Crystal	Space group	System	Theory	Remark	Result
L12 TaRh3	-	relaxed using the r2SCAN functional	r²SCAN + spin-orbit coupling	-	vF (Fermi-surface average) 6.37 ×10⁵ m/s
reactant complex of the gas-phase reaction CoCp(CO)2 + Si(OH)(NH2)3 → Co(OSi(NH2)3)(CO)2 + CpH	-	singlet; second reactant: a molecular model of a silanol on nitride; surface modeled: silicon nitride	ωB97X-D3(BJ)	-	Co–C distance (bond broken in the reaction) 2.06 Å; bond order (Mayer) of the Co–C bond broken on going from reactants to products 2.16; H–O distance (bond broken in the reaction) 0.97 Å; bond order (Mayer) of the H–O bond broken on going from reactants to products 0.89; d(Co–O) for the bond formed by the reaction 3.42 Å; Co-O Mayer bond order (bond formed by the reaction) 0.00
H3O⁺-mediated Si–N hydrolysis in the SiN_x cluster model Si(OH)3-NH2 in aqueous acid	-	1 further explicit water, etchant at 1 mol/L, associative path	DLPNO-CCSD(T)/CBS//B3LYP-D4 plus ωB97M-V/SMD solvation	this method missed its lab check; the change with temperature is unreliable; with so few waters the separated reactants lie too high, so the etchant seems too reactive; ωB97M-V's Si-N barriers are far below those from measured etch rates	per-bond log10 TST rate (rate in s⁻¹) for 1 M etchant at T = 80 °C 7.2; per-bond log10 TST rate (rate in s⁻¹) for 1 M etchant at T = 160 °C 8.4
isolated slab with 8 metal-atom layers built from bulk ferroelectric Pca21 HfO2 in the (011) orientation	-	polar axis [001], (1×2) surface cell of 74 Å² with 1 × (F⁻ adsorbed on the P+ surface, F substituted for O on the P− surface)	r²SCAN+rVV10	not checked against measurements; includes the effect of the field from its faces' net charge	half the slab's total excess 2D stress along the 5.22 Å lattice vector (tensile positive) -0.96 N/m; surface excess stress per side of the slab, at right angles to the 5.22 Å cell axis (negative if compressive) 3.15 N/m; magnitude of the excess shear stress per face along the 5.22 Å cell edge 1.32 N/m
cubic tantalum	Im-3m, no. 229	O atoms randomly occupying interstitial sites, N_defects/N_sites = 3.0/100	DFT-PBEsol	-	typical O–O nearest-neighbor distance 4.55 Å; typical shortest O–Ta distance for each O atom 2.02 Å; typical Ta–Ta nearest-neighbor distance 2.80 Å
amorphous oxide with a metal composition of In:Ga:Zn = 4:2:3	-	Ga atom (bonded to 4 O at 1.82 to 1.87 Å), quenched structure 5, no defects	HSE06 on r²SCAN geometries	such values missed their lab check; a learned potential made the glass	⁷¹Ga quadrupolar coupling constant C_Q 13.5 MHz
Fd-3m Si_(1−x)Sn_x with x = 1.85% (9.2×10²⁰ substitutional Sn atoms per cm³)	-	without spin-orbit coupling, periodic arrangement of neutral dopant atoms, undoped bulk r2SCAN cell dimensions	TASK on r²SCAN geometries	the same calculation in HSE06 missed its lab check	calculated Eg(doped) − Eg(undoped), taken between host-like band edges -0.064 eV
interstitial H in amorphous In-Zn-O with an In/Zn atomic ratio of 1/2	-	model 7 (156 atoms/cell)	HISS	a learned potential made the glass; not checked against measurements; corrected for the glass's own relaxation	charge transition level ε(+1/-1) below the CBM using the lowest-energy site of each charge state (-1 state restricted to the hydride) -0.64 eV; E_CBM − ε(+1/-1), each charge state in its own ground-state site -0.40 eV
surface reaction CH2C(CH)OH_ads → CH2C(CH)O_ads + H_ads on single-crystal Rh(111)	-	-	r²SCAN+rVV10//rev-vdW-DF2	not checked against measurements; the slab's lower magnetic state isn't used	ΔEr (each adsorbed species calculated separately) 0.00 eV
gaseous Ni(CO)	-	name: carbonylnickel	CCSD(T)//ωB97X-D3(BJ)	not checked against measurements; spin-contaminated	vertical electron affinity (VEA) 0.48 eV
reactant complex of the gas-phase abstraction Si(CH3)3(N(CH3)2) + OH → Si(CH2)(CH3)2(N(CH3)2) + H2O	-	multiplicity: doublet	ωB97M-V//ωB97X-D3(BJ)	not checked against measurements	relative enthalpy at 298 K (vs. separated reactants) -33.4 kJ mol⁻¹
low-density amorphous structure of InGaZnO4 at 4.75 grams per cubic centimetre	-	O atom (bonded to 1 In, 1 Ga and 2 Zn; 3.98 Å from the defect) at interstitial H (charge -1; as a hydroxyl; nearest metals Ga at 2.4 Å, Zn at 2.6 Å, In at 2.6 Å, Ga at 3.0 Å and Ga at 3.1 Å)	DFT-r2SCAN	not checked against measurements; a learned potential made the glass; metals trap two of the electrons, and in HSE06 such forms are almost never as stable as charge +1; includes a lasting rearrangement of the glass; without the cell's charged background, about 0.2 eV higher per unit of positive charge; with the core hole its sign may differ	initial-state ΔBE(O 1s) vs. the O mean in the defect-free film 0.36 eV; initial-state oxygen 1s core-electron binding energy minus that of the same atom without the defect -0.33 eV
aluminum oxide	-	knocked-on oxygen atom, corundum, CN = 4 (Al), 190 atoms, 0 K, one run with E_PKA = 24.8 eV, direction [-0.2 -0.8 1 -0.17], 61° off a PKA-to-ligand vector, impact parameter b = 0.9 Å to Al 3.1 Å ahead	DFT-r2SCAN	not checked against measurements	trajectory's peak potential energy above that of the defect-free crystal 19.97 eV
one Rh atom on free-standing single-layer 1H-MoS2 with 3 vacant S columns around one ring	-	transition-state structure for through-plane migration across the sheet	r²SCAN+rVV10	-	out-of-plane distance from the centre plane of the sheet 0.00 Å; QB(Rh) -0.60 e; Hirshfeld moment on Rh 0.17 μB; total spin magnetic moment 3 μB; shortest Rh-Mo distance 2.27 Å; sheet deformation energy 1.41 eV
gaseous Al(CH3CH(CH2)CH3)2I	-	at 10 Pa with 100 Pa N2 as the bath gas	unimolecular rate theory on ωB97M-V//PBE0-D3(BJ)	this method missed its lab check on main-group rates	log10 of the total unimolecular decomposition rate constant in s⁻¹ at 100 °C, one-step channels -2.8; log10 of the total unimolecular decomposition rate constant in s⁻¹ at 200 °C, one-step channels 0.5; log10 of the total unimolecular decomposition rate constant in s⁻¹ at 300 °C, one-step channels 2.7; log10 of the total unimolecular decomposition rate constant in s⁻¹ at 400 °C, one-step channels 4.3; temperature at which the total single-step unimolecular decomposition rate constant reaches 0.01 s⁻¹ 120 °C
the reaction Zr(MeCp)* → Zr(cyclo[C(CH2)CHCHCHCH])* + H* on Si-terminated ZrSi2(021) (axes c < a < b)	-	-	optB88-vdW//rev-vdW-DF2	the same calculation in rev-vdW-DF2 missed its lab check; the barrier may be too low, as DFT didn't follow the whole path	energy barrier for the surface reaction from the adsorbed initial state 1.27 eV
cleavage of the Ge–Si bond by aqueous OH⁻ in the GeH(SiH3)F-SiH3 cluster model of SiGe	-	associative pathway, 3 additional explicit waters, etchant concentration 1 mol/L	LC-ωPBE-D3(BJ)/SMD//B3LYP-D4	this method missed its lab check; the change with temperature is unreliable; rough, as its top isn't a saddle; a lower path may exist; ωB97M-V's barriers for Ge and SiGe are far above those from measured etch rates	per-bond log10 TST rate (rate in s⁻¹) for 1 M etchant at T = 80 °C -13.2
the reaction HCl* → Cl* + H* on Si-terminated CoSi2(111) precovered with 10.8 O per nm²	-	1.12 nm² cell	RPBE//rev-vdW-DF2	the layer has a lower arrangement that the search missed; the surface itself rearranges; the layer rearranges into a lower form than its reference; may include a further rebuilding of the surface; only an estimate, as no saddle converged; a reactant or product has no intact minimum	apparent activation barrier, referenced to the gas-phase reactant 0.23 eV; transition-state destabilisation relative to the clean surface, both energies referenced to the gas (positive = less stable) -0.14 eV
anatase-phase TiO2 with 2 Ti replaced by Al and 2 O replaced by Cl in a cell of 8 formula units	-	space group P-1, lowest-energy configuration sampled, fully relaxed at zero pressure, a ≤ b in the parent anatase frame	r²SCAN+rVV10	not checked against measurements	unit cell parameter a 3.705 Å; b-axis lattice constant 3.707 Å; lattice parameter c 11.334 Å; volume per f.u. 38.64 Å^3; greatest deviation of any interaxial angle from 90° 6.8 degrees
CHCO adsorbed on Mo(111)	-	-	RPBE//rev-vdW-DF2	the same calculation in rev-vdW-DF2 missed its lab check	E_form (ref. CH4(g), H2O(g), H2(g)) 2.11 eV
SiMe3(OEt) adsorbed on bare monoclinic WO3(001)	-	molecular adsorption, coverage 0.92 nm⁻²	r²SCAN+rVV10	not checked against measurements; at best metastable, as a reacted form is lower in r2SCAN+rVV10	adsorption energy E_ads (negative = exothermic) -0.82 eV
polar orthorhombic (Pca21) ZrO2 with Y on 12.5% of the cation sites, Ti on 6.25% of the cation sites and compensating vacancies on 3.12% of the O sites	-	stress-free, one quasi-random Zr26Y4Ti2O62 cell, uniform polarization reversal with oxygen crossing the cation planes, through Pbcm	DFT-PBEsol	the same calculation in r2SCAN+rVV10 missed its lab check; the polar phase is strongly distorted; real films switch at far lower fields	ideal coercive field from the steepest point of the switching energy profile, forward 15.0 MV/cm; intrinsic coercive field for backward switching, from the steepest slope of the energy path 20.8 MV/cm
rutile (titanium dioxide)	-	vacancy on the O sublattice adjacent to Al at the Ti position, charge 0, spin 1/2, about C1 symmetry, nucleus: Ti with 6 O at 1.86 to 2.04 Å, 2.8 Å from the atom with the most spin	PBEsol on HSE06 geometries	hardly checked against measurements for such a metal; much of the isotropic part may be the PAW potential's error; the orbital term is left out, and may be large	isotropic HFCC of titanium-47 5.63 MHz
SiF2CH3 adsorbed on Si-terminated Mo3Si(110)	-	-	rev-vdW-DF2	this method missed its lab check	E_form using CH4, SiH4, HF and H2 gases as references -3.03 eV
amorphous oxide with a metal composition of In:Ga:Zn = 1:1:4	-	O atom (neighbours Ga at 1.84 Å (which has 3 O), Ga at 1.89 Å (4 O), In at 2.14 Å (2 O); 3.08 Å from the defect) at an O vacancy holding one H (charge -1; as H on metal; the missing O was bonded to 1 Ga and 2 Zn; nearest metals Ga at 1.9 Å, Zn at 2.0 Å, Zn at 2.5 Å, Zn at 3.5 Å and Zn at 3.6 Å)	HSE06 ΔSCF on r²SCAN geometries	not checked against measurements; a learned potential made the glass; metals trap two of the electrons, and in HSE06 such forms are almost never as stable as charge +1; includes a lasting rearrangement of the glass; without the cell's charged background, about 0.2 eV higher per unit of positive charge	O 1s BE shift vs. mean O BE of the defect-free film 0.38 eV
bare Cu(111)	-	reaction [CH3O3S]* + Ru(tmm)(CO)3 → [CH3O3S]Ru(tmm)(CO)2* + CO (Ru(tmm)(CO)3 = tricarbonyl(trimethylenemethane)ruthenium) at a full inhibitor layer of methanesulfonic acid (bound by MeSO3H → CH3SO3* + ½ H2; 5.4 per nm²), less one molecule per cell,, 1.48 nm² cell, gas at 10 Pa	transition-state theory on rev-vdW-DF2//r²SCAN+rVV10	not checked against measurements; the reference layer relaxed to a lower form; with estimated vibrations	Arrhenius activation energy for reaction from the adsorbed state (250 °C) 1.67 eV; log10 k_fwd (k_fwd in s⁻¹, adsorbed reactant) at 250 °C -3.0; log10 of the back-reaction rate constant in s⁻¹ at 250 °C 7.9; Arrhenius desorption energy E_des of the gaseous product, T = 250 °C 0.29 eV; log10 of the desorption rate constant of the gaseous product in s⁻¹ at 250 °C 11.2; log10 γ (γ = reaction probability per collision) at 250 °C -17.4
the gas-phase reaction SiCl3(NHtBu) → SiCl3(NH2) + Me2C=CH2	-	-	transition-state theory on r²SCAN-D4//PBE0-D3(BJ)	not checked against measurements	log10(k∞/s⁻¹) at 200 °C -12.9; log10(k∞/s⁻¹) at 300 °C -8.2; log10(k∞/s⁻¹) at 400 °C -4.9
gas-phase dissociation ZnMeCl⁻ → ZnCl⁻ + CH3	-	-	ωB97M-V//ωB97X-D3(BJ)	not checked against measurements	dissociation energy (T = 0 K) 1.22 eV
Sc-substituted polar orthorhombic Hf0.5Zr0.5O2 with Sc on 12.5% of cation sites and 3.12% of the O sites vacant to compensate it	-	(111) film, equibiaxial strain -2%, one SQS realization, cell contents Hf14Zr14Sc4O62	r²SCAN+rVV10	the polar phase is strongly distorted	CN_eff(O) 3.5; mean bond length at O sites 2.127 Å
gallium nitride	-	interstitial N adjacent to H in an interstitial position, C1 geometry, q = 0	RPBE at r²SCAN's lattice	-	H–N bond length at the defect 1.032 Å; H...N separation between the hydrogen of the defect and the closest acceptor it points towards 2.083 Å; N–N bond length at the defect 1.440 Å
otherwise H-covered Ge(110)	-	reaction GeH3* → GeH* + H2(g) (elimination from an adsorbed fragment; the group's H leaves with one of its own H atoms) at two bonded surface atoms (Ge-GeH3 and Ge-H), 1.36 nm² cell	r²SCAN+rVV10	the saddle covers only part of the step; the surface rearranged as it relaxed	ΔZPE‡ -0.12 eV
amorphous-phase La2Si2O7	-	reaction La-O + H2O → La-OH + H-O of one molecule with one La-O bond, attack at the La of one LaO8 unit, on a typical 2.43 Å bond whose leaving O is linked to 1 Si and 2 La at 108° and 157° to it	PBE0-D3(BJ) on r²SCAN+rVV10 geometries	the same calculation in r2SCAN+rVV10 missed its lab check on reaction energies; a learned potential made the glass; other bonds change too; the search is unsure in glasses with a metal	net reaction energy E_rxn (reference: molecule in vacuum and empty glass matrix, negative values favorable) -0.33 eV